Task: estimate the r²SCAN+rVV10 result for Cu$_2$Ga$_2$STe$_3$ (No. 5) (temperature: 600 K).
Answer: 50% quantile of the κ$_L$-weighted phonon frequency distribution for a 100 nm grain size 45 cm-1 and 90% quantile of the κ$_L$-weighted phonon frequency distribution for a 100 nm grain size 81 cm-1

Task: estimate the r²SCAN+U result for Co7O2(AsO6)(AsO4) (Imma) (at 600 K).
Answer: 50% quantile of the κ$_L$-weighted phonon frequency distribution for a 100 nm grain size 78 cm-1 and 90% quantile of the κ$_L$-weighted phonon frequency distribution for a 100 nm grain size 156 cm-1

Task: estimate the DFT (r2SCAN) result for InPd$_2$SbZr$_2$ (No. 122) (temperature: 300 K).
Answer: 50% quantile of the κ$_L$-weighted phonon frequency distribution for a 100 nm grain size 81 cm-1 and 90% quantile of the κ$_L$-weighted phonon frequency distribution for a 100 nm grain size 159 cm-1

Q: What does r²SCAN+rVV10 give for Al$_2$Te$_5$ (No. 87) (temperature: 300 K)?
A: The 50% quantile of the κ$_L$-weighted phonon frequency distribution for a 100 nm grain size is 43 cm-1 and the 90% quantile of the κ$_L$-weighted phonon frequency distribution for a 100 nm grain size is 121 cm-1.

Q: What does r²SCAN+rVV10 give for As$_4$Cd$_2$SiSn (No. 121) (temperature: 300 K)?
A: The 50% quantile of the κ$_L$-weighted phonon frequency distribution for a 100 nm grain size is 47 cm-1 and the 90% quantile of the κ$_L$-weighted phonon frequency distribution for a 100 nm grain size is 110 cm-1.

Task: estimate the DFT (r2SCAN) result for As$_2$AuCuNa$_4$ (No. 12) (temperature: 300 K).
Answer: 50% quantile of the κ$_L$-weighted phonon frequency distribution for a 100 nm grain size 41 cm-1 and 90% quantile of the κ$_L$-weighted phonon frequency distribution for a 100 nm grain size 138 cm-1

Task: estimate the DFT (r2SCAN) result for MnSe$_3$Zn$_2$ (No. 9) (temperature: 300 K).
Answer: 50% quantile of the κ$_L$-weighted phonon frequency distribution for a 100 nm grain size 55 cm-1 and 90% quantile of the κ$_L$-weighted phonon frequency distribution for a 100 nm grain size 119 cm-1

Q: What does DFT (r2SCAN) give for CuNaO$_2$ (No. 12) (temperature: 300 K)?
A: The 50% quantile of the κ$_L$-weighted phonon frequency distribution for a 100 nm grain size is 144 cm-1 and the 90% quantile of the κ$_L$-weighted phonon frequency distribution for a 100 nm grain size is 294 cm-1.

Task: estimate the DFT (r2SCAN) result for CSi (No. 186) (temperature: 600 K).
Answer: 50% quantile of the κ$_L$-weighted phonon frequency distribution for a 100 nm grain size 291 cm-1 and 90% quantile of the κ$_L$-weighted phonon frequency distribution for a 100 nm grain size 468 cm-1

Task: estimate the r²SCAN+U result for As$_2$NiO$_4$ (No. 135) (temperature: 300 K).
Answer: 50% quantile of the κ$_L$-weighted phonon frequency distribution for a 100 nm grain size 67 cm-1 and 90% quantile of the κ$_L$-weighted phonon frequency distribution for a 100 nm grain size 256 cm-1

Task: estimate the r²SCAN+rVV10 result for Ba$_2$Br$_2$FH (No. 115) (temperature: 600 K).
Answer: 50% quantile of the κ$_L$-weighted phonon frequency distribution for a 100 nm grain size 56 cm-1 and 90% quantile of the κ$_L$-weighted phonon frequency distribution for a 100 nm grain size 99 cm-1

Task: estimate the r²SCAN+rVV10 result for FSe$_2$ (No. 1) (temperature: 300 K).
Answer: 50% quantile of the κ$_L$-weighted phonon frequency distribution for a 100 nm grain size 32 cm-1 and 90% quantile of the κ$_L$-weighted phonon frequency distribution for a 100 nm grain size 123 cm-1

Q: What does DFT (r2SCAN) give for CO$_7$SiY$_2$ (No. 2) (temperature: 600 K)?
A: The 50% quantile of the κ$_L$-weighted phonon frequency distribution for a 100 nm grain size is 80 cm-1 and the 90% quantile of the κ$_L$-weighted phonon frequency distribution for a 100 nm grain size is 270 cm-1.

Task: estimate the DFT (r2SCAN) result for orthorhombic CuNb$_2$O$_6$ (temperature: 600 K).
Answer: 50% quantile of the κ$_L$-weighted phonon frequency distribution for a 100 nm grain size 83 cm-1 and 90% quantile of the κ$_L$-weighted phonon frequency distribution for a 100 nm grain size 319 cm-1

Task: estimate the DFT (r2SCAN) result for O$_4$SiZn$_2$ (No. 121) (temperature: 300 K).
Answer: 50% quantile of the κ$_L$-weighted phonon frequency distribution for a 100 nm grain size 84 cm-1 and 90% quantile of the κ$_L$-weighted phonon frequency distribution for a 100 nm grain size 151 cm-1

Task: estimate the DFT (r2SCAN) result for AlS$_5$ScSr$_2$ (No. 36) (temperature: 600 K).
Answer: 50% quantile of the κ$_L$-weighted phonon frequency distribution for a 100 nm grain size 64 cm-1 and 90% quantile of the κ$_L$-weighted phonon frequency distribution for a 100 nm grain size 220 cm-1